First-principles data

* intermetallic LaYCu$_2$Al$_6$ (Amm2): HSE06 energy of formation -0.52 eV per atom
* intermetallic TiRuAl$_2$ (F$\bar{4}$3m), (001) plane strained biaxially by +1.2%: PBEsol on HSE06 bands + SOC electron mobility at 300 K (mean over directions) 165.9 cm²/(V s), electron mobility at 300 K (in the strained plane, on average) 178.5 cm²/(V s), electron mobility at 300 K (normal to the strained plane) 140.8 cm²/(V s)
* Mg$_3$Ge$_2$ZnO$_6$ (Pm): LDA mean electron mass 0.59 electron masses
* NaBC (P6$_3$/mmc): LDA (VWN) calculated smallest direct gap 0.605 eV
* magnesium cadmium zinc selenide MgCd$_2$ZnSe$_4$ (Cm): r2SCAN+D3(BJ) hole mass (harmonic mean over directions) 0.386 m_e, energy of mixing from Cd3ZnSe4 and Mg3ZnSe4 in the Cm structure 4.494 meV/atom
* RbNaCdTe2 (I-4m2): DD-r2SCANH calculated smallest direct gap 2.281 eV
* WNb (P42/mmc): optB88-vdW density of states within about 0.2 eV of the Fermi level 0.971 states/eV per atom
* mercury lead bromide HgPb$_2$Br$_4$ (C2/m): vdW-DF3-opt2 hole mass (harmonic mean over directions) 0.342 m_e